| Formula | Symmetry | Case | Method | Remark | Result |
|---|---|---|---|---|---|
| reactant complex (RC) for the ligand-exchange reaction TaH(CH3)3Cl + BH3 → TaH2(CH3)3 + BH2Cl in the gas phase | - | spin singlet | PW6B95-D3(BJ)//ωB97X-D3(BJ) | not checked against measurements | enthalpy relative to the separated reactants at 298 K -195.6 kJ mol⁻¹ |
| orthorhombic strontium bismuth tantalate | Cmc21 | silver at the bismuth position | r²SCAN with HSE06 band edges | - | ZPL of the conduction-band-to-defect transition (initial charge state 0) 2.03 eV; lattice reorganization energy λ (e⁻ capture, initial q = 0) 1.13 eV; mean phonon energy ħω for electron capture at q = 0 59 meV; lower bound on the HR factor for electron capture at charge 0 19.1; classical NMP barrier (e⁻ capture, initial charge state 0) 0.18 eV; PL band width W(300 K) for electron capture by the 0 state 0.67 eV |